Calculated properties

Au₂Pd₂In₃Sn (Pmm2); PET-OMAD-S (machine-learned potential); formation enthalpy: -0.35 eV atom⁻¹
ZrNbCN (Pmm2), superlattice with a 2 + 2 repeat; PET-OMat-S (machine-learned potential); bulk elastic modulus: 247 GPa
tungsten(IV) selenide (WSe₂), nanosheet, two monolayers stacked with a 180° twist, selenium above selenium; HSE06@PBE; calculated VBM–CBM gap: 1.99 eV
TiW₂VC₂ (Pm); DFT-PBE; mean atomic volume: 12.2 Å^3/atom